optB88-vdW//rev-vdW-DF2 predicts that CH₂C* dissociation into CH₂* and C* on Mo(321) (remark: the same calculation in rev-vdW-DF2 missed its lab check) has a forward activation barrier from the adsorbed reactant of 1.10 eV.
rev-vdW-DF2 predicts that the elementary step Ru(CO)₂* + * → Ru(CO)* + CO* on Ru(101̄1) (remark: this method missed its lab check) has a forward activation barrier from the adsorbed reactant of 0.39 eV.